Computed values

With r2SCAN, we obtain for LiZnAlS3 (lithium zinc aluminum sulfide) (Cc) a mass density of 2.73 g cm⁻³, a decomposition energy (negative if stable) of 18 meV/atom and a cohesive energy of 3.88 eV/atom.
Calculations on intermetallic MoTc6Ni (P-6m2) with r2SCAN yield a mass density of 11.04 g cm⁻³, a decomposition energy (negative if stable) of 113 meV/atom and a density of states at the Fermi level of 0.96 per eV per atom.
With r²SCAN+rVV10, we obtain for Ba2Y3Te4F2 (P-3m1) a mass density of 5.79 g cm⁻³, a decomposition energy (negative if stable) of 97 meV/atom, a cohesive energy of 5.01 eV/atom and a density of states at the Fermi level of 0.45 per eV per atom.
With r²SCAN+rVV10, we obtain for sodium tantalum oxide (R3c) a mass density of 7.13 g cm⁻³, a decomposition energy (negative if stable) of -53 meV/atom and a cohesive energy of 6.54 eV/atom. Measurements on NaTaO3 (perovskite type, Pnma) find a density of 7.119 g/cm³ (X-ray cell volume).
With r2SCAN, we obtain for Li2Ba3Fe4As6 (lithium barium iron arsenide) (C2/m) a mass density of 5.12 g cm⁻³, a decomposition energy (negative if stable) of 116 meV/atom and a cohesive energy of 3.73 eV/atom.
Calculations on Cu3Ta7O19 (copper tantalum oxide) (P2_1/m) with r²SCAN+U yield a mass density of 8.58 g cm⁻³ and a decomposition energy (negative if stable) of 9 meV/atom.
Calculations on intermetallic Rb2GaAlSn4 (C2) with r2SCAN yield a mass density of 5.02 g cm⁻³, a decomposition energy (negative if stable) of 70 meV/atom and a cohesive energy of 2.79 eV/atom.
Calculations on W5B4C3 (P-6m2) with r2SCAN yield a mass density of 13.86 g cm⁻³, a decomposition energy (negative if stable) of 11 meV/atom, a cohesive energy of 7.56 eV/atom and a density of states at the Fermi level of 0.10 per eV per atom.
With r2SCAN, we obtain for Be2Al3BS8 (P1) a mass density of 2.41 g cm⁻³, a decomposition energy (negative if stable) of 47 meV/atom and a cohesive energy of 4.50 eV/atom.
With PBEsol, we obtain for InWN2 (indium tungsten nitride) (P6_3/mmc) a mass density of 11.24 g cm⁻³, a decomposition energy (negative if stable) of 253 meV/atom and a density of states at the Fermi level of 0.52 per eV per atom.
Calculations on Ca2GeSe3 (Immm) with r²SCAN+rVV10 yield a mass density of 4.36 g cm⁻³ and a cohesive energy of 4.34 eV/atom.
With r2SCAN, we obtain for YHSe (P-6m2) a mass density of 5.61 g cm⁻³, a decomposition energy (negative if stable) of -88 meV/atom and a cohesive energy of 4.66 eV/atom.
Calculations on Cu5V2O8 (copper vanadium oxide) (P-1) with r²SCAN+U yield a mass density of 4.75 g cm⁻³ and a decomposition energy (negative if stable) of 17 meV/atom.
Calculations on ScMgPt2 (Fm-3m) with r2SCAN yield a mass density of 11.45 g cm⁻³, a decomposition energy (negative if stable) of 13 meV/atom, a cohesive energy of 5.40 eV/atom and a density of states at the Fermi level of 0.48 per eV per atom.
With r2SCAN, we obtain for GaB4N5 (I-4m2) a mass density of 4.46 g cm⁻³, a decomposition energy (negative if stable) of 259 meV/atom and a cohesive energy of 6.13 eV/atom.
Calculations on YbNiSi2 (ytterbium nickel silicide) (Cmcm) with r2SCAN yield a mass density of 7.48 g cm⁻³, a decomposition energy (negative if stable) of -31 meV/atom, a cohesive energy of 4.77 eV/atom and a density of states at the Fermi level of 0.59 per eV per atom.
Calculations on CaHf3B8 (calcium hafnium boride) (P6/mmm) with r2SCAN yield a mass density of 8.80 g cm⁻³, a cohesive energy of 6.78 eV/atom and a density of states at the Fermi level of 0.178 per eV per atom.
With r²SCAN+rVV10, we obtain for Cd2As3P (C2) a mass density of 5.51 g cm⁻³, a decomposition energy (negative if stable) of 13 meV/atom and a cohesive energy of 2.70 eV/atom.
Calculations on intermetallic CdBi4 (P2_1/c) with r2SCAN yield a mass density of 8.63 g cm⁻³, a decomposition energy (negative if stable) of 70 meV/atom, a cohesive energy of 1.97 eV/atom and a density of states at the Fermi level of 0.12 per eV per atom.
With r²SCAN+U, we obtain for KMn2FeO6 (potassium manganese iron oxide) (C2/m) a mass density of 3.56 g cm⁻³ and a decomposition energy (negative if stable) of 5 meV/atom.
Calculations on Fe6WO12 (R-3) with r2SCAN yield a mass density of 6.09 g cm⁻³, a decomposition energy (negative if stable) of 75 meV/atom and a cohesive energy of 5.42 eV/atom.
Calculations on AlTe (P-3m1) with r²SCAN+rVV10 yield a mass density of 4.07 g cm⁻³, a decomposition energy (negative if stable) of 7 meV/atom and a cohesive energy of 3.55 eV/atom.
Calculations on sodium aurate (Cmcm) with r2SCAN yield a mass density of 7.86 g cm⁻³, a decomposition energy (negative if stable) of 11 meV/atom and a cohesive energy of 3.42 eV/atom.
Calculations on TiGe2O6 (Pnnm) with r2SCAN yield a mass density of 5.49 g cm⁻³, a decomposition energy (negative if stable) of 9 meV/atom and a cohesive energy of 5.56 eV/atom.
Calculations on intermetallic HfTaNb2 (Fm-3m) with r2SCAN yield a mass density of 11.99 g cm⁻³, a decomposition energy (negative if stable) of 87 meV/atom, a cohesive energy of 6.71 eV/atom and a density of states at the Fermi level of 1.67 per eV per atom.
Calculations on Cs2NaNi2PtRhTe6 (C2/m) with r²SCAN+rVV10 yield a mass density of 6.44 g cm⁻³ and a cohesive energy of 3.67 eV/atom.
With r²SCAN+U, we obtain for Cu2CdO4 (copper cadmium oxide) (I4_1/amd) a mass density of 5.90 g cm⁻³ and a decomposition energy (negative if stable) of 71 meV/atom.
With r2SCAN, we obtain for Mg2AgB2 (magnesium silver boride) (R-3m) a mass density of 4.49 g cm⁻³, a decomposition energy (negative if stable) of 60 meV/atom, a cohesive energy of 3.87 eV/atom and a density of states at the Fermi level of 0.29 per eV per atom.
With r²SCAN+rVV10, we obtain for TmAgTe2 (P3m1) a mass density of 7.23 g cm⁻³ and a decomposition energy (negative if stable) of 37 meV/atom. In the lab, it shows a density of 7.93 g/cm³ (trigonal, CuScS2 type, X-ray).
Calculations on intermetallic Ni3BeZn2 (P-3m1) with r2SCAN yield a mass density of 8.13 g cm⁻³, a decomposition energy (negative if stable) of 81 meV/atom, a cohesive energy of 3.69 eV/atom and a density of states at the Fermi level of 0.40 per eV per atom.
With r²SCAN+rVV10, we obtain for cubic spinel zinc aluminum sulfide a mass density of 3.30 g cm⁻³, a decomposition energy (negative if stable) of -39 meV/atom and a cohesive energy of 4.29 eV/atom. When it is measured, the density is 3.306 g/cm³ (spinel, X-ray density).
With r²SCAN+rVV10, we obtain for Ca2TiS4 (calcium titanium sulfide) (Pbam) a mass density of 2.87 g cm⁻³, a decomposition energy (negative if stable) of 75 meV/atom and a cohesive energy of 5.08 eV/atom.